Computed values

According to r²SCAN+D4, B1 Cu1 S1 (#160) (temperature: 300) has a c-axis lattice thermal conductivity at room temperature from the Boltzmann transport equation with r2SCAN of 27.28 W/mK.
At the r2SCAN meta-GGA level, Al3 Ge1 Rb1 Sb2 (#40) (temperature: 300) shows a c-axis lattice thermal conductivity at room temperature from the Boltzmann transport equation with r2SCAN of 0.85 W/mK.
At the r²SCAN+rVV10 level, Be4 Se3 Te1 (#215) (temperature: 300) shows a c-axis lattice thermal conductivity at room temperature from the Boltzmann transport equation with r2SCAN of 49.59 W/mK.
According to r²SCAN+D4, Y2GeI2 (R-3m) (temperature: 300) has a c-axis lattice thermal conductivity at room temperature from the Boltzmann transport equation with r2SCAN of 0.69 W/mK.
According to r²SCAN+rVV10, Mo2SiSe4S2 (P-3m1) (temperature: 300) has a c-axis lattice thermal conductivity at room temperature from the Boltzmann transport equation with r2SCAN of 1.10 W/mK.
At the r2SCAN meta-GGA level, C3 Cl2 Li6 (#14) (temperature: 300) shows a c-axis lattice thermal conductivity at room temperature from the Boltzmann transport equation with r2SCAN of 2.07 W/mK.
At the r2SCAN meta-GGA level, zincblende aluminium nitride (temperature: 300, grain: 20) shows a c-axis lattice thermal conductivity at room temperature from the Boltzmann transport equation with r2SCAN of 312.83 W/mK. Experiment gives AlN (P63mc) a thermal conductivity of 285 W/(m K) (300 K).
At the r2SCAN meta-GGA level, CdAl4P4S (I-4) (temperature: 300) shows a c-axis lattice thermal conductivity at room temperature from the Boltzmann transport equation with r2SCAN of 12.08 W/mK.
According to r2SCAN meta-GGA, HfGeO4 (I41/amd) (temperature: 300) has a c-axis lattice thermal conductivity at room temperature from the Boltzmann transport equation with r2SCAN of 14.33 W/mK and a κ_lat/α_linear (r2SCAN, 300 K) of 4.69 MW/m.
At the r2SCAN meta-GGA level, beryllium orthosilicate (#122) (temperature: 300) shows a c-axis lattice thermal conductivity at room temperature from the Boltzmann transport equation with r2SCAN of 84.36 W/mK and a κ_lat/α_linear (r2SCAN, 300 K) of 22.33 MW/m.
At the r²SCAN+rVV10 level, Ge1 Sn2 Te3 (#156) (temperature: 300) shows a c-axis lattice thermal conductivity at room temperature from the Boltzmann transport equation with r2SCAN of 1.10 W/mK.
According to r²SCAN+rVV10, As1 Cd4 Sb3 (#4) (temperature: 300) has a c-axis lattice thermal conductivity at room temperature from the Boltzmann transport equation with r2SCAN of 0.83 W/mK.
At the r2SCAN meta-GGA level, Cu3 Ge2 Li1 O6 (#167) (temperature: 300) shows a c-axis lattice thermal conductivity at room temperature from the Boltzmann transport equation with r2SCAN of 13.08 W/mK and a relative increase in r²SCAN κ_lat at room temperature on removing phonon-isotope scattering of 2.6 %.
According to r2SCAN meta-GGA, CdZnSb2 (Pca21) (temperature: 300) has a c-axis lattice thermal conductivity at room temperature from the Boltzmann transport equation with r2SCAN of 0.58 W/mK.
According to r2SCAN meta-GGA, beta-NaFeO2-type zinc germanium dinitride (temperature: 300) has a c-axis lattice thermal conductivity at room temperature from the Boltzmann transport equation with r2SCAN of 68.74 W/mK.
According to r2SCAN meta-GGA, Al2 N4 Si1 Zn1 (#31) (temperature: 300) has a c-axis lattice thermal conductivity at room temperature from the Boltzmann transport equation with r2SCAN of 77.17 W/mK.